First-principles data

| crystal | space group | system | method | remark | result |
|---|---|---|---|---|---|
| bare Cu(111) slab | - | surface Cu atom (bonded to 9 Cu, and to C and W of the adsorbate; 0.2 Å above the adsorbate-free surface's top heavy atom; one of 2 alike) beside the adsorbed product of the step W(CO)5* → W(CO)4* + CO* (earlier: W(CO)6 dissociates at its bond to CO), coverage 1.14 × 10¹⁴ cm⁻² | r2SCAN on r2SCAN+rVV10 geometries | the product may have lower forms | atoms-in-molecules (AIM) charge on Cu in the ground state 0.07 e; Bader charge on Cu in the core-hole state, including the charge of the hole 0.57 e; range of initial-state Cu 2p3/2 core-level shifts among like atoms (max − min) 0.14 eV |
| clean Cu2O(111) | - | surface Cu atom (bonded to H and O; 0.8 Å below the adsorbate-free surface's top heavy atom) beside reacted trisilylamine (split into H8NSi3 (on Cu and O) and H (on Cu)), coverage 0.81 × 10¹⁴ cm⁻² | r2SCAN on r2SCAN+rVV10 geometries | another termination may be more stable; the surface is metastable, as it has a lower form; other products may be lower | atoms-in-molecules (AIM) charge on Cu in the ground state 0.40 e; Bader charge on Cu in the core-hole state, including the charge of the hole 0.92 e |
| TaN | P-62m, hexagonal | one added atom of copper, having replaced one N by kick-out, that N pushed off its site | DFT (r2SCAN) | - | net Bader charge of copper -0.78 e; Cu magnetic moment 0 Bohr magnetons; relaxation volume 15.7 Å^3; minimum Cu-N distance 1.94 Å; minimum Cu-Ta distance 2.27 Å |
| NiSi2 | Fm-3m, cubic | copper diffusing interstitially | DFT (r2SCAN) | - | Bader charge on Cu in the most stable configuration 0.13 e; Cu magnetic moment in the lowest-energy configuration 0 Bohr magnetons; defect-induced volume change upon relaxation, lowest-energy state 10.9 Å^3; shortest Cu-Si distance in the lowest-energy state 2.44 Å; shortest Cu-Ni distance in the lowest-energy state 2.69 Å |